Simulation summary

## AuPtMg2Sb2 (P-4m2)
DFT-LDA results
mean density of states in a window of roughly ±0.4 eV centred on EF: 0.224 states/eV per atom
enthalpy of mixing ΔH_mix from the F-43m end members MgPtSb and MgAuSb: -30.86 meV atom⁻¹

## Y3AsSe2 (C2/m)
HSE12s results
mean density of states in a window of roughly ±0.4 eV centred on EF: 0.362 states/eV per atom

## Sc6N3S2O (C2/m)
DFT-LDA results
mean density of states in a window of roughly ±0.4 eV centred on EF: 0.305 states/eV per atom

## In2AlTi2Zr (I4/mmm)
r2SCAN+SOC results
mean density of states in a window of roughly ±0.4 eV centred on EF: 0.727 states/eV per atom

## Pb2HgSn3S6 (P-31m)
r2SCAN meta-GGA results
mean density of states in a window of roughly ±0.4 eV centred on EF: 0.221 states/eV per atom
max. Γ phonon freq. (computed cell): 218.0 cm⁻¹

## MgBaN4 (C2)
MS-PBEl results
mean density of states in a window of roughly ±0.4 eV centred on EF: 0.533 states/eV per atom

## Sn3GaCo4 (Pmmm)
r2SCAN+rVV10 results
mean density of states in a window of roughly ±0.4 eV centred on EF: 0.253 states/eV per atom
spin polarization ratio near the Fermi energy: 8.41 %
maximum local spin moment: 0.978 μ_B

## PdNiV4 (P2/m)
optB88-vdW results
mean density of states in a window of roughly ±0.4 eV centred on EF: 1.056 states/eV per atom